Simulation summary

1. gas-phase ion-pair formation e⁻ + C6H5Br → C6H4Br⁺ (SMILES Brc1[c]cccc1) + H⁻ + e⁻, parent molecule: bromobenzene: ωB97M-V//ωB97X-D3(BJ) (remark: not checked against measurements) thermodynamic energy threshold E_thr at 0 K 12.54 eV